Computed values

According to r2SCAN, the (0001) surface of Zr5Al3C [P63/mcm] (ending in half a plane of Zr2C over Zr3Al3) has a surface energy of 1.93 J/m².
According to r2SCAN, a (102)-oriented surface of MnSrAsF [#129] (top layer MnF, then As) has a surface energy of 0.68 J/m².
According to r2SCAN+rVV10, a (100)-oriented surface of HfBa4As4 [#137] (top layer Ba (out of BaAs), then As (out of BaAs) and Ba2HfAs2) has a surface energy of 0.69 J/m².
According to r2SCAN+rVV10, a (001)-oriented surface of Bi2Mg2Ba [#139] (top layer a half-occupied layer of Ba, then Bi) has a surface energy of 0.54 J/m².
At the r2SCAN+rVV10 level, a (100)-oriented surface of SnSrS2 [#14] (top layer S, then Sn and S) shows a surface energy of 0.51 J/m².
According to r2SCAN+rVV10, a (010)-oriented surface of C7H8BNO2 [#19] (top layer H (out of H2N), then 2 H (out of H2O), C (out of CH), C2H (out of C3H2), O, CH (out of C3H2), H (out of CH), 2 C, B, H, O (out of H2O), HN (out of H2N) and C) has a surface energy of 0.18 J/m².
According to r2SCAN, a (101)-oriented surface of β-TiLi2O3 (top layer TiLi2O3, then TiLi2O3) has a surface energy of 0.87 J/m².
At the r2SCAN level, the (100) surface of Ca2MgAl2Si3O12 [P-1] (ending in 2 O over MgAlO2) shows a surface energy of 1.02 J/m².
According to r2SCAN, a (100)-oriented surface of L21 InPt2Sc (top layer a half-occupied layer of Pt, then ScIn) has a surface energy of 1.58 J/m².
According to r2SCAN, a (311)-oriented surface of rocksalt GaN (top layer a half-occupied layer of N, then Ga) has a surface energy of 1.30 J/m².
At the r2SCAN+rVV10 level, the (001) surface of PrTeCl [P4/nmm] (ending in Te over Pr) shows a surface energy of 0.58 J/m².
At the r2SCAN level, a (0001)-oriented surface of La5Si3O13 [#176] (top layer La, then 3 O) shows a surface energy of 0.74 J/m².